Simulation summary

crystal  case  functional  remark  ¹⁷O quadrupole coupling C_Q (eQV_zz/h) [MHz]
InGaZnO4 (amorphous, low density, 5.24 g/cm³)  O atom (bonded to 3 In; 3.52 Å from the defect) at interstitial H (charge -1; as H on metal; nearest metals In at 1.9 Å, In at 2.1 Å, Ga at 3.1 Å, Zn at 3.3 Å and Zn at 3.5 Å)  HSE06 on r2SCAN geometries  such values missed their lab check; a learned potential made the glass; usually not the lowest form at this charge  5.12